formula, space group, case, functional, remark, result
gas-phase dissociation GeMe(CF3)⁻ → Ge(CF3)⁻ + CH3, -, -, ωB97M-V//ωB97X-D3(BJ), not checked against measurements, fragmentation energy at 0 K 2.49 eV
amorphous In-Ga-Zn-O (In:Ga:Zn = 1:1:2), -, "O atom (bonded to 1 In, 1 Ga and 2 Zn; 3.49 Å from the defect) at interstitial H (charge -1; as a hydroxyl; nearest metals Ga at 2.4 Å, In at 2.7 Å, In at 2.8 Å, Zn at 3.0 Å and In at 3.0 Å)", r2SCAN, "such values missed their lab check; a learned potential made the glass; it may ionize in a larger cell; metals trap two of the electrons, and in HSE06 such forms are almost never as stable as charge +1; includes a lasting rearrangement of the glass", NQCC C_Q for ¹⁷O -1.65 MHz; EFG asymmetry parameter η 0.85
gas-phase reaction cyclo[C(CH(CH3)2)CH2CH2CH(CH3)CH2CH] → cyclo[C(CH(CH3)2)CH2CH2CH(CH3)CHCH] + H, -, -, a collision-limit estimate on r2SCAN-D4//PBE0-D3(BJ) with Lindemann falloff, not checked against measurements, upper-limit log10 k (k in s⁻¹) at 300 °C with 100 Pa of N₂ as bath gas -12.3
YZn₁₂, I4/mmm, r2SCAN structure, r2SCAN+SOC + Boltzmann transport with a constant relaxation time, the same calculation in r2SCAN missed its lab check on Hall coefficients for a constant mean free path; the mean Hall coefficient's sign depends on the scattering that is assumed, weak-field ordinary Hall coefficient at 295 K with the magnetic field along the a axis -2.10 ×10⁻¹⁰ m³/C; normal Hall coefficient at 295 K in a weak magnetic field parallel to c (negative for n-type conduction) 0.779 ×10⁻¹⁰ m³/C; orientationally averaged weak-field ordinary Hall coefficient at 295 K -1.14 ×10⁻¹⁰ m³/C
CsCl-type NiAl(110) / CsCl-type RuAl(110) junction, -, "listed from the bottom up, strained by up to 2.1%, close-packed rows parallel", r2SCAN, an idealized interface, net charge per unit area of the bottom NiAl from Bader analysis 4.1 e/nm²; net Bader charge per area σ_Bader of the upper RuAl -4.1 e/nm²
"amorphous Si₃N₄ film surface with NH₂ and NH site densities of 4.3 and 4.3 nm⁻², respectively", -, "reaction N-H* + TiBr4 → N-TiBr3* + HBr, 1.16 nm² cell, gas at 10 Pa", transition-state theory on optB88-vdW//r2SCAN+rVV10, r2SCAN+rVV10 missed its lab check on sticking probabilities; includes a surface proton's move; its edge-sharing tetrahedra may be unusually reactive; one patch of a glass that a learned potential made; the saddle may be that of another motion; the slab has a lower form, "Ea(from adsorbed state, 250 °C) in the Arrhenius rate law 1.03 eV; lg(k/s⁻¹) for the reaction starting from the adsorbed state, 250 °C 3.1"
amorphous In-Ga-Zn oxide (In:Ga:Zn = 2:1:1), -, "O atom (neighbours Zn at 1.91 Å (which has 4 O), In at 2.09 Å (5 O), In at 2.16 Å (6 O), Ga at 2.31 Å (4 O); 2.34 Å from the defect) at an O vacancy (charge 0; the missing O was bonded to 1 In, 1 Ga and 2 Zn; nearest metals In at 1.5 Å, Ga at 1.8 Å, Zn at 1.8 Å, Zn at 2.8 Å and Ga at 3.7 Å)", r2SCAN, not checked against measurements; a learned potential made the glass; with the core hole its sign may differ, "O 1s binding energy shift in the initial-state approximation, relative to the O mean in the pristine film 0.31 eV; initial-state chemical shift of the O 1s XPS binding energy from the same atom's defect-free value 0.47 eV"
the gas-phase dissociation SiF3(OEt) → SiF3 + OEt, -, -, r2SCAN-D4//ωB97X-D3(BJ), not checked against measurements; a structure keeps a stray imaginary mode, energy required to break the bond at T = 0 K 5.04 eV
[Mo(NH₃)(H₂O)₅]3+ = [Mo(NH₃)(OH)(H₂O)₄]2+ + H+ (aqueous), -, -, ωB97M-V/SMD//B3LYP-D4 with no outer waters and a literature proton hydration energy, this method missed its lab check; the method's mean absolute error on like measurements is 4.1 log units, ionisation constant pKa at 25 °C -1.9; standard reaction Gibbs energy at 25 °C -10.6 kJ mol⁻¹
the gas-phase reaction Al(C2H5)2(acac) → AlH(C2H5)(acac) + C2H4, -, acac: acetylacetonate, r2SCAN+rVV10//PBE0-D3(BJ), the same calculation in ωB97M-V missed its lab check on main-group barriers, "one-step enthalpy of activation, 298 K 206.7 kJ mol⁻¹"
"EtNH2 adsorbed on Si0.5Ge0.5(100)-(2×1), with one H on each dimer atom", -, "coverage 0.82 per nm², intact", RPBE-D3//r2SCAN+rVV10, not checked against measurements; one random arrangement of the alloy, binding energy to the surface (negative if bound) -0.30 eV
gas-phase reaction In(vinyl)3 → In(vinyl)2 + vinyl, -, -, a collision-limit estimate on r2SCAN-D4//PBE0-D3(BJ), not checked against measurements, log10 of an upper bound on the high-pressure rate constant in s⁻¹ at 200 °C -10.3; log10 of an upper bound on the high-pressure rate constant in s⁻¹ at 300 °C -5.0; log10 of an upper bound on the high-pressure rate constant in s⁻¹ at 400 °C -1.3